{"compound": "SiC", "space_group": "R-3m", "system": "(11-20) surface, 9.3 Å film", "experiment": "SiC (hexagonal, P63mc): mean surface energy = 3 J/m²", "method": "PET-OMat-S (machine-learned potential)", "surface energy [J/m2]": 2.5}
{"compound": "trigonal In2GaN3(11-20)", "space_group": "P3m1", "system": "5.1 Å thick layer", "method": "PBE+D3(BJ)", "remark": "doubtful: it includes the strain energy of another functional's geometry", "surface energy [J/m2]": 1.6}
{"compound": "HfTiSi4", "space_group": "Amm2", "system": "(010) surface, 3.6 Å film", "method": "DFT (PBEsol)", "surface energy [J/m2]": 2.2}
{"compound": "tetragonal MnGaGe(100)", "space_group": "P4/nmm", "system": "5.9 Å thick layer", "method": "DFT (r2SCAN)", "remark": "doubtful: it includes the strain energy of another functional's geometry", "surface energy [J/m2]": 1.1}
{"compound": "rhombohedral SrHfSbBi(11-20)", "space_group": "R3m", "system": "8.5 Å thick layer", "method": "optB88-vdW", "remark": "doubtful: it includes the strain energy of another functional's geometry", "surface energy [J/m2]": 0.8}
{"compound": "orthorhombic PdNiGe(010)", "space_group": "Amm2", "system": "11.1 Å thick layer", "method": "DFT (PBE)", "surface energy [J/m2]": 1.5}
{"compound": "monoclinic Cs4PdNiSb4(010)", "space_group": "C2/m", "system": "11.3 Å thick layer", "method": "SevenNet-0 (machine-learned potential)", "remark": "doubtful: the cells may differ in a second way, such as a distortion that only some of them made, so their differences needn't come from the stated change", "surface energy [J/m2]": 0.1}
{"compound": "trigonal InGaAlAs3(11-20)", "space_group": "P3m1", "system": "6.2 Å thick layer", "method": "PBEsol+D3", "remark": "doubtful: it includes the strain energy of another functional's geometry", "surface energy [J/m2]": 0.8}